Ni3Ga2Zn in P-3m1
functional: HSE06
calculated band gap Eg: 0.00 eV

KTe in Pbam, on the lattice of RbTe
functional: LDA
calculated band gap Eg: 0.57 eV

V4InGa in C2/m
functional: HSE06
calculated band gap Eg: 0.00 eV

ordered In₀.₅Ga₀.₅S₀.₅Te₀.₅ in Pm, monoclinic, ε_biax = -1% in the (001) plane
functional: HSE06
calculated band gap Eg: 1.24 eV

MgZnCdSeTe₂ in C2, monoclinic
functional: LDA
calculated band gap Eg: 0.92 eV

beryllium zinc cadmium selenide BeZnCd₂Se₄ in P4̄2m, tetragonal
functional: HSE06
calculated band gap Eg: 2.21 eV

YIr in P63/mmc
functional: r2SCAN
calculated band gap Eg: 0.00 eV

HfSeH2 in R-3m, -3% biaxial strain in the (0001) plane
functional: DD-r²SCANH
calculated band gap Eg: 1.11 eV

Sc₂IrPd intermetallic in P4/mmm, tetragonal
functional: HISS
calculated band gap Eg: 0.00 eV

rubidium zinc antimonide RbZnSb in P6₃/mmc, hexagonal, fixed KZnSb cell
functional: RS-DDH+SOC
calculated band gap Eg: 1.12 eV

Ba₂Ca₂O₂SeTe in P3m1, trigonal
functional: HSE06
calculated band gap Eg: 2.99 eV

SbAsP₆ in R3, rhombohedral
functional: HSE06
calculated band gap Eg: 1.41 eV

tantalum silicide TaSi in Immm, orthorhombic
functional: HSE06
calculated band gap Eg: 0.00 eV

Ca2In2I5Cl in Amm2
functional: mBJ
calculated band gap Eg: 3.43 eV

cesium lithium rhodium chloride CsLi₂RhCl₆ in R3̄, rhombohedral
functional: DD-RSH-CAM
calculated band gap Eg: 6.44 eV

Sc₄Au₃In intermetallic in R3̄m, rhombohedral, at p = 4.5 GPa
functional: HSE06
calculated band gap Eg: 0.00 eV